Calculated properties

We ran rev-vdW-DF2 on the band of the antisymmetric B-H stretch of BH2 bonded to B (one mode per cell) at the reacting site after the step Si-H* + B2H6 → Si-B2H5* + H2 on Si(100)-(2×1), with one H on each dimer atom (1.2 nm² cell) (remark: the product may have lower forms) and found that its harmonic wavenumber is 2614 cm-1.
We ran DFT-r2SCAN on an added Nb atom in a-TiSi (atom relaxed after insertion at the largest voids, unweighted mean over sites) (remark: a learned potential made the glass) and found that its Bader charge of Nb (at rest) is 0.55 e, its Bader volume of Nb (at rest) is 16.1 Å³, its magnetic moment of Nb (at rest) is 0 μB and its distance from Nb to its nearest atom (at rest) is 2.53 Å.
When the band of the Hf-N stretch of NH2 bonded to Hf (mixed with the rock of NH2 bonded to Hf; one mode per cell) at the reacting site after the step O-HfI3* + NH3 → O-HfI2(NH2)* + HI (earlier: HfI4 binds at O-H and loses I as HI) on α-cristobalite SiO2(101) with 4.9 single silanols per nm² (1.6 nm² cell) is calculated with DFT-PBEsol (remark: not checked against measurements; another conformer than in r2SCAN+rVV10; the product may have lower forms), the infrared intensity (per cell, field normal to the surface) is 0.3 km/mol.
When Ag_Ga in GaN (charge 0, spin 1, about Cs symmetry, nucleus: Ga with 4 N at 1.94 to 1.95 Å, 1.94 Å from the atom with the most spin, mean of 2 alike, the lower in axial coupling's size of 2 such) is calculated with r2SCAN on HSE06 geometries, the quadrupole coupling eQVzz/h of ⁶⁹Ga is 8.07 MHz and the net spin on the atom (in its Voronoi cell) is -0.002 electrons.
When a Zn atom (bonded to 4 O; 2.51 Å from the defect) at interstitial H (charge -1; as a hydroxyl; nearest metals Zn at 2.4 Å, Zn at 2.5 Å, In at 2.7 Å, In at 3.0 Å and Zn at 3.1 Å) in amorphous mixed oxide of indium, gallium and zinc in the atomic proportions 5:1:3 is calculated with DFT-r2SCAN (remark: such values missed their lab check; a learned potential made the glass; it may ionize in a larger cell; metals trap two of the electrons, and in HSE06 such forms are almost never as stable as charge +1), the quadrupole coupling C_Q of ⁶⁷Zn is 25.1 MHz and the field-gradient asymmetry η is 0.09.
We ran PBEsol on HSE06 geometries on Ti on Si's site next to interstitial F in 4H-SiC [P63mc] (4H polytype, charge 0, spin 1/2, on the quasi-cubic site of Si, about Cs symmetry, nucleus: F with 1 C at 1.43 Å and 1 Ti at 1.87 Å, part of the defect, 1.87 Å from the atom with the most spin) (remark: this charge is never the stable one) and found that its net spin on the atom (in its Voronoi cell) is 0.013 electrons.
We ran r2SCAN on HSE06 geometries on N on O's site next to Sc on Hf's site in HfZrO4 [Pc] (polar orthorhombic phase, Hf and Zr in alternate (001) planes, charge +3, spin 1/2, on the O site with 2 Hf and 1 Zr at a mean 2.11 Å, about C1 symmetry, nucleus: O with 2 Hf at 2.10 to 2.35 Å and 2 Zr at 2.22 to 2.23 Å, 3.61 Å from the atom with the most spin) (remark: in a test radical the isotropic part was over 25% off the all-electron value) and found that its isotropic ¹⁷O hyperfine coupling a is -3.91 MHz and its axial ¹⁷O hyperfine coupling b (A∥ = a + 2b) is -1.81 MHz.
When F_i in AlCu [No. 12] (with one Cu atom displaced from its lattice site, β = 125°) is calculated with DFT-r2SCAN, the relaxation volume (240-site supercell) is 11.8 Å³, the distance from the defect atom to the nearest Al atom is 1.89 Å and the Bader charge of the F defect atom is -1.06 e.
When a single adatom of Mn at a step of type A (square microfacet) on Ru(0001) is calculated with DFT-PBEsol, the distance to the nearest Ru atom (at the step's foot) is 2.47 Å, the Bader charge (at the step's foot) is 0.50 e and the magnitude of its Hirshfeld spin moment (at the step's foot) is 3.63 μB.
We ran optB86b-vdW on r2SCAN geometries on iridium diffusion by exchange with a vacancy in Al3Ru2 [No. 139] (substitutional on the Ru site, paired with V_Ru) (remark: not checked against measurements; activation energies built on it missed their lab check) and found that its migration barrier (within the (001) plane) is 3.35 eV, its upper bound on the migration barrier (in all three dimensions) is 6.56 eV and its top of the highest hop in which the guest moves (above the lowest guest-vacancy pair) is 3.35 eV.
We ran ωB97M-V/SMD//B3LYP-D4 on HF2⁻ attack on a TaO(OH)2-OTaO(OH)2 cluster representing Ta2O5 with Ta–O bond rupture in aqueous medium (6 extra explicit H2O, [etchant] = 1 M, incoming ligand coordinates to the metal first) (remark: this method missed its lab check; includes the metal's uptake of water; the metal may hold too few waters; forms with a further bridge, which can be much lower, were left out) and found that its Gibbs energy of the third intermediate relative to the separated reactants (with the bond whole and a new group other than water on the metal, 25 °C) is -135.1 kJ/mol and its Gibbs energy of the product complex relative to the separated reactants (25 °C) is -138.4 kJ/mol.
We ran HSE06 ΔSCF on r2SCAN+rVV10 geometries on a C atom (in C9H24HfN3; bonded to 3 H and N; 1.7 Å above the adsorbate-free surface's top heavy atom; one of 2 alike) of the adsorbed product of the step O-H* + Hf(NEtMe)4 → O-Hf(NEtMe)3* + HNEtMe on hydroxylated wurtzite ZnO(10-10), with 3.0 terminal OH, 3.0 bridging OH and 3.0 H2O per nm² (coverage 0.75 per nm²) (remark: its lab check passed, but had no case like this; the product may have lower forms) and found that its core-level C 1s binding energy (from the vacuum level of the adsorbate-free surface, calibrated to one measured line) is 289.63 eV.